First-principles data

We ran LDA on rocksalt ZrN (space group Fm3̄m) (+3% biaxial strain parallel to (001)) and found that its theoretical band gap E_g is 0.00 eV. Experiment gives unstrained ZrN (NaCl type, Fm-3m) a band gap of 0 eV (a metal, no gap). We ran GW (G₀W₀@PBE) on PbAl₂TiO₆ (space group I4̄2m) (remark: doubtful: the step to a band edge, which was taken from another method's bands, may not hold here) and found that its theoretical band gap E_g is 2.32 eV.